{"formula": "diffusion of the interstitial H along the coincidence interface of Al-terminated θ-CuAl2(001) with TiN(001)", "case": "coincidence-site match of 1:4 surface cells, θ = 0°, TiN strain 0.3%, 0.3%", "xc": "RPBE", "remark": "the same calculation in r2SCAN missed its lab check; an idealized interface", "energy of the defect at the boundary minus that of the same defect in bulk CuAl₂ [eV]": -0.35}